First-principles data

At the DFT-r2SCAN level, MgVN2 (space group R-3m) (ferromagnetic (11-20) planes stacked antiferromagnetically) shows an average volume per atom of 9.1 Å³/atom.
At the DFT-HSE06 level, pyrite platinum pernitride (-0.5% biaxial strain parallel to (111)) shows an average volume per atom of 9.1 Å³/atom.